First-principles data

Task: estimate the HSE06 hybrid DFT result for Mg2Zn3Al (R-3m) (-0.8% biaxial strain in the (0001) plane).
Answer: theoretical band gap 0.00 eV